Task: estimate the r²SCAN+rVV10 result for FeCp2 adsorbed on hydroxylated α-Al2O3(0001), with 15.3 bridging OH per nm² (coverage 0.73 per nm², intact) (remark: not checked against measurements).
Answer: adsorbate binding energy E_b (more negative = stronger binding) -0.72 eV

Q: What does ωB97M-V//r²SCAN+rVV10 give for benzene adsorbed on dried amorphous SiO2, with strained, exposed Si and 1.4 free OH per nm² (coverage 0.69 per nm², intact) (remark: the same calculation in r2SCAN+rVV10 missed its lab check; one small patch, and a learned potential made the glass; the surface is metastable, as it has a lower form)?
A: The adsorbate binding energy E_b (more negative = stronger binding) is -0.71 eV.

Q: What does r²SCAN+rVV10 give for hexafluoroacetylacetone (enol) adsorbed on bare monoclinic HfO2(-111) (coverage 0.76 per nm², intact) (remark: not checked against measurements; at best metastable, as a reacted form is lower in r2SCAN+rVV10)?
A: The adsorbate binding energy E_b (more negative = stronger binding) is -2.56 eV.

Task: estimate the rev-vdW-DF2 result for CH3OH adsorbed on the Co/Si-terminated CoSi(100) surface (remark: this method missed its lab check).
Answer: adsorption energy ΔE_ads (exothermic negative) -0.83 eV and formation energy referenced to gas-phase CH4, H2O and H2 0.34 eV

Task: estimate the RPBE-D3//r²SCAN+rVV10 result for AlMe3 adsorbed on GaN(0001), with OH on three in four of the top Ga atoms and H2O on the rest (coverage 0.95 per nm², intact) (remark: not checked against measurements; the slab has an unscreened polarization field; counts from the monomer, though the vapour can be largely dimers; the surface is metastable, as it has a lower form; at best metastable, as a reacted form is lower in r2SCAN+rVV10).
Answer: adsorbate binding energy E_b (more negative = stronger binding) -0.96 eV

Task: estimate the RPA@PBEsol//r²SCAN+rVV10 result for AlMe3 adsorbed on β-Si3N4(0001) with 6.0 Cl and 6.0 NH per nm² (coverage 0.67 per nm², intact) (remark: not checked against measurements; counts from the monomer, though the vapour can be largely dimers; at best metastable, as a reacted form is lower in r2SCAN+rVV10).
Answer: adsorbate binding energy E_b (more negative = stronger binding) -0.28 eV

Task: estimate the vdW-DF2 result for SiH2(NMe2)2 adsorbed on Ru(0001), with a quarter layer of O in hcp hollows (2×2) (coverage 0.99 per nm², intact) (remark: not checked against measurements; at best metastable, as a reacted form is lower in r2SCAN+rVV10; a bond of the surface opens).
Answer: adsorbate binding energy E_b (more negative = stronger binding) -1.22 eV

Q: What does r²SCAN+rVV10 give for BCl3 adsorbed on Cl-terminated Ge(100)-(2×1) with one Cl per dimer atom (coverage 0.78 per nm², intact) (remark: not checked against measurements)?
A: The adsorbate binding energy E_b (more negative = stronger binding) is -0.25 eV.

Task: estimate the r²SCAN+rVV10//rev-vdW-DF2 result for HI adsorbed on Al/Ni-terminated NiAl(110) (remark: the same calculation in rev-vdW-DF2 missed its lab check; some starts fell apart, so it may be short-lived).
Answer: adsorption energy ΔE_ads (exothermic negative) -0.37 eV

Task: estimate the r²SCAN+rVV10 result for TaCl5 adsorbed on Cl-terminated Si(100)-(2×1) with one Cl per dimer atom (coverage 0.85 per nm², intact) (remark: not checked against measurements).
Answer: adsorbate binding energy E_b (more negative = stronger binding) -0.39 eV

Task: estimate the rev-vdW-DF2 result for C2H5(ads) on clean Cu(111) (coverage 1.14 per nm², intact) (remark: the same calculation in r2SCAN+rVV10 missed its lab check).
Answer: adsorbate binding energy E_b (more negative = stronger binding) -1.33 eV

Q: What does optB88-vdW//rev-vdW-DF2 give for Mo(CH2CHCHCH2)3 on Mo(110) (remark: the same calculation in rev-vdW-DF2 missed its lab check; some starts fell apart, so it may be short-lived)?
A: The adsorption energy ΔE_ads (exothermic negative) is -5.70 eV and the reaction energy of formation from solid molybdenum, gaseous CH4 and gaseous H2 is 8.08 eV.